Relaxed structures from a DFT study of the etch step (*C)2(*CH)CH + CH3(g) → (*C)2(*CH)C• + CH4(g) (CH3• taking H) on diamond(100)-(2×1), with one H on each dimer atom

They can include metastable forms, forms that only their symmetry keeps from distorting, and reference structures, such as a clean host or a free molecule. Many lattices were held, and may come from another functional. Learned potentials proposed many of the starting structures, and made any amorphous part.

A slab (129 C and 35 H atoms, net moment 1 μB), relaxed in r2SCAN+rVV10 with the first 64 atoms held:
164
Lattice="10.0616 0 0 0 10.0616 0 0 0 25" pbc="T T F"
H 0 0.053 6.001
H 2.515 0.054 6
H 5.031 0.055 6
H 7.546 0.054 6
H 0 2.539 6.028
H 2.516 2.54 6.028
H 5.031 2.541 6.029
H 7.546 2.54 6.028
H 0 5.085 6
H 2.516 5.085 6
H 5.031 5.085 6.001
H 7.546 5.085 6
H 0 7.57 6.028
H 2.517 7.57 6.029
H 5.031 7.57 6.028
H 7.544 7.57 6.029
C 0 0.473 7.012
C 2.515 0.473 7.011
C 5.031 0.474 7.012
C 7.546 0.473 7.011
C 0 2.096 7.029
C 2.515 2.097 7.029
C 5.031 2.097 7.03
C 7.546 2.097 7.029
C 0 5.504 7.012
C 2.515 5.504 7.012
C 5.031 5.504 7.012
C 7.546 5.504 7.012
C 0 7.127 7.03
C 2.516 7.127 7.03
C 5.031 7.127 7.029
C 7.546 7.127 7.03
C 1.258 0.11 7.818
C 3.773 0.11 7.818
C 6.288 0.11 7.818
C 8.804 0.11 7.818
C 1.258 2.446 7.843
C 3.773 2.446 7.844
C 6.289 2.446 7.844
C 8.804 2.446 7.843
C 1.258 5.141 7.818
C 3.773 5.141 7.819
C 6.288 5.141 7.819
C 8.804 5.141 7.818
C 1.258 7.477 7.843
C 3.774 7.477 7.843
C 6.288 7.477 7.843
C 8.804 7.477 7.843
C 1.258 3.808 8.638
C 3.773 3.808 8.638
C 6.289 3.808 8.638
C 8.804 3.808 8.638
C 1.258 8.839 8.638
C 3.773 8.839 8.638
C 6.288 8.839 8.638
C 8.804 8.839 8.638
C 1.258 1.258 8.823
C 3.773 1.258 8.823
C 6.288 1.258 8.823
C 8.804 1.258 8.823
C 1.258 6.289 8.823
C 3.773 6.289 8.824
C 6.288 6.289 8.824
C 8.804 6.289 8.823
C 0 3.809 9.563
C 2.515 3.809 9.563
C 5.031 3.809 9.564
C 7.546 3.809 9.563
C 0 8.84 9.563
C 2.516 8.84 9.563
C 5.031 8.84 9.563
C 7.546 8.84 9.563
C 0 1.261 9.675
C 2.515 1.261 9.675
C 5.031 1.261 9.675
C 7.546 1.261 9.675
C 0 6.292 9.675
C 2.515 6.292 9.675
C 5.031 6.292 9.675
C 7.546 6.292 9.675
C 0 2.556 10.457
C 2.515 2.556 10.457
C 5.031 2.556 10.457
C 7.546 2.556 10.457
C 0 7.587 10.456
C 2.515 7.587 10.457
C 5.031 7.587 10.457
C 7.546 7.587 10.456
C 0 0.009 10.569
C 2.516 0.009 10.569
C 5.031 0.009 10.569
C 7.546 0.009 10.568
C 0 5.04 10.569
C 2.515 5.04 10.569
C 5.031 5.04 10.569
C 7.546 5.04 10.569
C 1.258 2.559 11.308
C 3.773 2.559 11.308
C 6.289 2.559 11.308
C 8.804 2.559 11.308
C 1.258 7.59 11.308
C 3.773 7.59 11.308
C 6.288 7.59 11.308
C 8.804 7.59 11.308
C 1.258 0.01 11.494
C 3.773 0.01 11.494
C 6.289 0.01 11.494
C 8.804 0.01 11.494
C 1.258 5.041 11.494
C 3.773 5.04 11.495
C 6.289 5.04 11.495
C 8.804 5.04 11.494
C 1.258 1.372 12.289
C 3.773 1.371 12.289
C 6.289 1.371 12.289
C 8.804 1.371 12.289
C 1.258 3.708 12.313
C 3.773 3.708 12.313
C 6.289 3.708 12.313
C 8.804 3.708 12.313
C 1.258 6.403 12.289
C 3.773 6.403 12.289
C 6.289 6.403 12.29
C 8.804 6.403 12.289
C 1.258 8.739 12.313
C 3.773 8.739 12.313
C 6.289 8.739 12.311
C 8.804 8.739 12.312
C 0 1.723 13.102
C 2.516 1.723 13.103
C 5.031 1.722 13.103
C 7.546 1.722 13.103
C 0 3.345 13.119
C 2.515 3.345 13.119
C 5.031 3.345 13.119
C 7.546 3.345 13.119
C 0 6.754 13.102
C 2.515 6.754 13.103
C 5.031 6.755 13.103
C 7.546 6.756 13.103
C -0.001 8.377 13.119
C 2.515 8.377 13.119
C 5.031 8.377 13.119
C 7.546 8.378 13.118
H -0.001 1.281 14.107
H 2.516 1.281 14.107
H 5.034 1.279 14.106
H 7.545 1.279 14.107
H 0 3.766 14.132
H 2.515 3.766 14.132
H 5.031 3.765 14.132
H 7.546 3.766 14.132
H 0.002 6.31 14.105
H 2.515 6.312 14.107
H 5.03 6.314 14.107
H 7.546 6.314 14.108
H 2.515 8.797 14.132
H 5.035 8.799 14.131
H 7.541 8.802 14.129
H 10.058 8.798 14.132
H 6.745 7.933 16.487
C 6.946 8.971 16.71
H 6.131 9.676 16.793
H 7.964 9.301 16.863

A slab (129 C and 35 H atoms, net moment 1 μB), relaxed in r2SCAN+rVV10 with the first 64 atoms held:
164
Lattice="10.0616 0 0 0 10.0616 0 0 0 25" pbc="T T F"
H 0 0.053 6.001
H 2.515 0.054 6
H 5.031 0.055 6
H 7.546 0.054 6
H 0 2.539 6.028
H 2.516 2.54 6.028
H 5.031 2.541 6.029
H 7.546 2.54 6.028
H 0 5.085 6
H 2.516 5.085 6
H 5.031 5.085 6.001
H 7.546 5.085 6
H 0 7.57 6.028
H 2.517 7.57 6.029
H 5.031 7.57 6.028
H 7.544 7.57 6.029
C 0 0.473 7.012
C 2.515 0.473 7.011
C 5.031 0.474 7.012
C 7.546 0.473 7.011
C 0 2.096 7.029
C 2.515 2.097 7.029
C 5.031 2.097 7.03
C 7.546 2.097 7.029
C 0 5.504 7.012
C 2.515 5.504 7.012
C 5.031 5.504 7.012
C 7.546 5.504 7.012
C 0 7.127 7.03
C 2.516 7.127 7.03
C 5.031 7.127 7.029
C 7.546 7.127 7.03
C 1.258 0.11 7.818
C 3.773 0.11 7.818
C 6.288 0.11 7.818
C 8.804 0.11 7.818
C 1.258 2.446 7.843
C 3.773 2.446 7.844
C 6.289 2.446 7.844
C 8.804 2.446 7.843
C 1.258 5.141 7.818
C 3.773 5.141 7.819
C 6.288 5.141 7.819
C 8.804 5.141 7.818
C 1.258 7.477 7.843
C 3.774 7.477 7.843
C 6.288 7.477 7.843
C 8.804 7.477 7.843
C 1.258 3.808 8.638
C 3.773 3.808 8.638
C 6.289 3.808 8.638
C 8.804 3.808 8.638
C 1.258 8.839 8.638
C 3.773 8.839 8.638
C 6.288 8.839 8.638
C 8.804 8.839 8.638
C 1.258 1.258 8.823
C 3.773 1.258 8.823
C 6.288 1.258 8.823
C 8.804 1.258 8.823
C 1.258 6.289 8.823
C 3.773 6.289 8.824
C 6.288 6.289 8.824
C 8.804 6.289 8.823
C 0 3.809 9.563
C 2.515 3.809 9.563
C 5.031 3.809 9.563
C 7.546 3.809 9.563
C 0 8.84 9.563
C 2.516 8.84 9.563
C 5.031 8.84 9.563
C 7.546 8.84 9.563
C 0 1.261 9.675
C 2.515 1.261 9.675
C 5.031 1.261 9.675
C 7.546 1.261 9.675
C 0 6.292 9.675
C 2.515 6.292 9.675
C 5.031 6.292 9.675
C 7.546 6.292 9.675
C 0 2.556 10.456
C 2.515 2.556 10.457
C 5.031 2.556 10.456
C 7.546 2.556 10.456
C 0 7.587 10.456
C 2.516 7.587 10.457
C 5.031 7.587 10.457
C 7.546 7.587 10.456
C 0 0.009 10.569
C 2.515 0.009 10.569
C 5.031 0.009 10.569
C 7.546 0.009 10.568
C 0 5.04 10.569
C 2.515 5.04 10.569
C 5.031 5.039 10.569
C 7.546 5.04 10.569
C 1.258 2.559 11.308
C 3.773 2.559 11.308
C 6.288 2.559 11.308
C 8.804 2.559 11.308
C 1.258 7.59 11.308
C 3.773 7.59 11.308
C 6.289 7.59 11.308
C 8.804 7.59 11.307
C 1.258 0.01 11.494
C 3.773 0.01 11.494
C 6.289 0.009 11.494
C 8.804 0.009 11.494
C 1.258 5.04 11.494
C 3.773 5.04 11.494
C 6.289 5.04 11.494
C 8.804 5.04 11.494
C 1.258 1.371 12.289
C 3.773 1.371 12.29
C 6.289 1.371 12.288
C 8.804 1.371 12.288
C 1.258 3.708 12.313
C 3.773 3.708 12.313
C 6.289 3.707 12.312
C 8.804 3.707 12.312
C 1.258 6.402 12.289
C 3.773 6.402 12.289
C 6.289 6.402 12.289
C 8.803 6.402 12.289
C 1.257 8.739 12.313
C 3.774 8.739 12.313
C 6.289 8.739 12.312
C 8.804 8.738 12.312
C -0.001 1.723 13.102
C 2.515 1.723 13.103
C 5.032 1.723 13.103
C 7.546 1.722 13.102
C 0 3.345 13.119
C 2.515 3.345 13.119
C 5.031 3.345 13.119
C 7.546 3.345 13.118
C 0 6.754 13.102
C 2.515 6.754 13.102
C 5.031 6.753 13.102
C 7.546 6.755 13.103
C -0.001 8.376 13.119
C 2.515 8.376 13.119
C 5.031 8.376 13.119
C 7.547 8.377 13.118
H 2.515 1.281 14.107
H 5.034 1.28 14.107
H 7.546 1.278 14.105
H 10.06 1.281 14.107
H -0.001 3.765 14.132
H 2.515 3.766 14.132
H 5.031 3.766 14.132
H 7.546 3.767 14.131
H 2.516 6.313 14.107
H 5.031 6.31 14.105
H 7.546 6.316 14.108
H 10.06 6.312 14.106
H 2.516 8.796 14.132
H 5.033 8.795 14.133
H 7.548 8.8 14.131
H 10.059 8.795 14.132
H 8.521 0.163 16.503
H 6.66 0.337 16.585
C 7.549 9.792 16.693
H 7.468 8.763 17.012

A slab (129 C and 35 H atoms, net moment 1 μB), relaxed in r2SCAN+rVV10 with the first 64 atoms held:
164
Lattice="10.0616 0 0 0 10.0616 0 0 0 25" pbc="T T F"
H 0 0.053 6.001
H 2.515 0.054 6
H 5.031 0.055 6
H 7.546 0.054 6
H 0 2.539 6.028
H 2.516 2.54 6.028
H 5.031 2.541 6.029
H 7.546 2.54 6.028
H 0 5.085 6
H 2.516 5.085 6
H 5.031 5.085 6.001
H 7.546 5.085 6
H 0 7.57 6.028
H 2.517 7.57 6.029
H 5.031 7.57 6.028
H 7.544 7.57 6.029
C 0 0.473 7.012
C 2.515 0.473 7.011
C 5.031 0.474 7.012
C 7.546 0.473 7.011
C 0 2.096 7.029
C 2.515 2.097 7.029
C 5.031 2.097 7.03
C 7.546 2.097 7.029
C 0 5.504 7.012
C 2.515 5.504 7.012
C 5.031 5.504 7.012
C 7.546 5.504 7.012
C 0 7.127 7.03
C 2.516 7.127 7.03
C 5.031 7.127 7.029
C 7.546 7.127 7.03
C 1.258 0.11 7.818
C 3.773 0.11 7.818
C 6.288 0.11 7.818
C 8.804 0.11 7.818
C 1.258 2.446 7.843
C 3.773 2.446 7.844
C 6.289 2.446 7.844
C 8.804 2.446 7.843
C 1.258 5.141 7.818
C 3.773 5.141 7.819
C 6.288 5.141 7.819
C 8.804 5.141 7.818
C 1.258 7.477 7.843
C 3.774 7.477 7.843
C 6.288 7.477 7.843
C 8.804 7.477 7.843
C 1.258 3.808 8.638
C 3.773 3.808 8.638
C 6.289 3.808 8.638
C 8.804 3.808 8.638
C 1.258 8.839 8.638
C 3.773 8.839 8.638
C 6.288 8.839 8.638
C 8.804 8.839 8.638
C 1.258 1.258 8.823
C 3.773 1.258 8.823
C 6.288 1.258 8.823
C 8.804 1.258 8.823
C 1.258 6.289 8.823
C 3.773 6.289 8.824
C 6.288 6.289 8.824
C 8.804 6.289 8.823
C 0 3.809 9.563
C 2.515 3.809 9.564
C 5.031 3.809 9.564
C 7.546 3.809 9.563
C 0 8.84 9.563
C 2.516 8.84 9.563
C 5.03 8.84 9.563
C 7.546 8.84 9.563
C 0 1.261 9.675
C 2.515 1.261 9.675
C 5.031 1.261 9.675
C 7.546 1.261 9.675
C 0 6.291 9.675
C 2.515 6.292 9.675
C 5.031 6.291 9.675
C 7.546 6.291 9.675
C 0 2.556 10.456
C 2.515 2.556 10.457
C 5.031 2.556 10.457
C 7.546 2.556 10.456
C 0.002 7.588 10.455
C 2.515 7.587 10.457
C 5.029 7.588 10.456
C 7.546 7.587 10.456
C 0 0.009 10.569
C 2.515 0.009 10.569
C 5.031 0.009 10.569
C 7.546 0.009 10.569
C 0 5.039 10.569
C 2.515 5.039 10.569
C 5.031 5.039 10.569
C 7.546 5.039 10.57
C 1.258 2.559 11.308
C 3.773 2.559 11.308
C 6.288 2.559 11.308
C 8.804 2.559 11.308
C 1.258 7.59 11.308
C 3.773 7.59 11.308
C 6.286 7.585 11.304
C 8.807 7.585 11.304
C 1.258 0.01 11.494
C 3.773 0.01 11.495
C 6.288 0.012 11.494
C 8.804 0.012 11.494
C 1.258 5.04 11.495
C 3.773 5.04 11.495
C 6.288 5.039 11.495
C 8.805 5.039 11.495
C 1.257 1.372 12.289
C 3.773 1.371 12.289
C 6.289 1.373 12.288
C 8.804 1.373 12.288
C 1.258 3.708 12.313
C 3.773 3.707 12.314
C 6.289 3.707 12.313
C 8.804 3.707 12.313
C 1.258 6.403 12.289
C 3.773 6.402 12.289
C 6.286 6.4 12.289
C 8.807 6.4 12.289
C 1.257 8.739 12.313
C 3.773 8.738 12.313
C 6.288 8.748 12.319
C 8.804 8.748 12.318
C 7.546 8.347 13.04
C 0 1.723 13.103
C 2.515 1.723 13.103
C 5.031 1.722 13.103
C 7.546 1.721 13.102
C 0 3.345 13.119
C 2.515 3.345 13.12
C 5.031 3.344 13.12
C 7.546 3.344 13.12
C 0.001 6.754 13.104
C 2.515 6.754 13.103
C 5.03 6.754 13.104
C 7.546 6.76 13.101
C 0.002 8.376 13.124
C 2.515 8.377 13.119
C 5.029 8.375 13.123
H 2.514 1.281 14.107
H 5.034 1.279 14.106
H 7.547 1.275 14.102
H 10.059 1.28 14.106
H 0 3.766 14.132
H 2.515 3.765 14.133
H 5.032 3.763 14.134
H 7.546 3.764 14.133
H -0.001 6.313 14.108
H 2.515 6.312 14.107
H 5.031 6.313 14.108
H 7.547 6.335 14.113
H 0.002 8.794 14.136
H 2.515 8.797 14.132
H 5.028 8.793 14.136
H 7.691 9.251 15.457
H 8.698 0.275 16.449
C 7.763 9.776 16.412
H 6.925 0.407 16.508
H 7.737 9.058 17.231

A slab (129 C and 35 H atoms, net moment 1 μB), relaxed in r2SCAN+rVV10 with the first 64 atoms held:
164
Lattice="10.0616 0 0 0 10.0616 0 0 0 25" pbc="T T F"
H 0 0.053 6.001
H 2.515 0.054 6
H 5.031 0.055 6
H 7.546 0.054 6
H 0 2.539 6.028
H 2.516 2.54 6.028
H 5.031 2.541 6.029
H 7.546 2.54 6.028
H 0 5.085 6
H 2.516 5.085 6
H 5.031 5.085 6.001
H 7.546 5.085 6
H 0 7.57 6.028
H 2.517 7.57 6.029
H 5.031 7.57 6.028
H 7.544 7.57 6.029
C 0 0.473 7.012
C 2.515 0.473 7.011
C 5.031 0.474 7.012
C 7.546 0.473 7.011
C 0 2.096 7.029
C 2.515 2.097 7.029
C 5.031 2.097 7.03
C 7.546 2.097 7.029
C 0 5.504 7.012
C 2.515 5.504 7.012
C 5.031 5.504 7.012
C 7.546 5.504 7.012
C 0 7.127 7.03
C 2.516 7.127 7.03
C 5.031 7.127 7.029
C 7.546 7.127 7.03
C 1.258 0.11 7.818
C 3.773 0.11 7.818
C 6.288 0.11 7.818
C 8.804 0.11 7.818
C 1.258 2.446 7.843
C 3.773 2.446 7.844
C 6.289 2.446 7.844
C 8.804 2.446 7.843
C 1.258 5.141 7.818
C 3.773 5.141 7.819
C 6.288 5.141 7.819
C 8.804 5.141 7.818
C 1.258 7.477 7.843
C 3.774 7.477 7.843
C 6.288 7.477 7.843
C 8.804 7.477 7.843
C 1.258 3.808 8.638
C 3.773 3.808 8.638
C 6.289 3.808 8.638
C 8.804 3.808 8.638
C 1.258 8.839 8.638
C 3.773 8.839 8.638
C 6.288 8.839 8.638
C 8.804 8.839 8.638
C 1.258 1.258 8.823
C 3.773 1.258 8.823
C 6.288 1.258 8.823
C 8.804 1.258 8.823
C 1.258 6.289 8.823
C 3.773 6.289 8.824
C 6.288 6.289 8.824
C 8.804 6.289 8.823
C 0 3.809 9.563
C 2.515 3.809 9.563
C 5.031 3.809 9.563
C 7.546 3.809 9.563
C 0 8.84 9.563
C 2.516 8.84 9.563
C 5.031 8.84 9.563
C 7.546 8.84 9.563
C 0 1.261 9.675
C 2.515 1.261 9.675
C 5.031 1.261 9.675
C 7.546 1.261 9.675
C 0 6.292 9.675
C 2.515 6.292 9.675
C 5.031 6.292 9.676
C 7.546 6.292 9.675
C 0 2.556 10.456
C 2.515 2.556 10.456
C 5.031 2.556 10.456
C 7.546 2.556 10.456
C 0 7.587 10.457
C 2.515 7.587 10.457
C 5.031 7.587 10.457
C 7.546 7.587 10.457
C 0 0.009 10.568
C 2.515 0.009 10.569
C 5.031 0.009 10.569
C 7.546 0.009 10.568
C 0 5.04 10.569
C 2.515 5.04 10.569
C 5.031 5.039 10.569
C 7.546 5.04 10.569
C 1.258 2.559 11.308
C 3.773 2.559 11.308
C 6.288 2.559 11.308
C 8.804 2.559 11.307
C 1.258 7.59 11.308
C 3.773 7.59 11.308
C 6.288 7.59 11.308
C 8.804 7.59 11.308
C 1.258 0.009 11.494
C 3.773 0.009 11.494
C 6.288 0.009 11.494
C 8.804 0.009 11.494
C 1.258 5.041 11.495
C 3.773 5.04 11.495
C 6.289 5.04 11.495
C 8.804 5.041 11.495
C 1.258 1.371 12.288
C 3.773 1.371 12.289
C 6.289 1.371 12.287
C 8.804 1.371 12.287
C 1.258 3.708 12.313
C 3.773 3.707 12.313
C 6.289 3.707 12.313
C 8.804 3.707 12.313
C 1.258 6.403 12.289
C 3.773 6.403 12.289
C 6.289 6.403 12.289
C 8.804 6.403 12.289
C 1.258 8.739 12.313
C 3.773 8.739 12.313
C 6.289 8.739 12.313
C 8.804 8.739 12.313
C 0 1.722 13.101
C 2.515 1.722 13.102
C 5.031 1.722 13.102
C 7.546 1.721 13.1
C 0 3.345 13.119
C 2.515 3.345 13.119
C 5.031 3.344 13.119
C 7.546 3.343 13.119
C 0 6.754 13.103
C 2.515 6.754 13.103
C 5.031 6.754 13.103
C 7.546 6.754 13.103
C 0 8.377 13.119
C 2.515 8.377 13.119
C 5.031 8.377 13.119
C 7.546 8.377 13.12
H -0.001 1.279 14.105
H 2.515 1.28 14.106
H 5.031 1.278 14.105
H 7.546 1.274 14.101
H 0 3.766 14.132
H 2.515 3.766 14.132
H 5.031 3.765 14.132
H 7.546 3.762 14.133
H 0 6.313 14.107
H 2.515 6.313 14.107
H 5.031 6.313 14.107
H 7.546 6.31 14.106
H 2.515 8.797 14.132
H 5.033 8.798 14.132
H 7.546 8.802 14.132
H 10.059 8.798 14.132
H 6.681 0.948 16.531
H 8.551 0.977 16.454
C 7.631 0.45 16.664
H 7.663 9.504 17.052
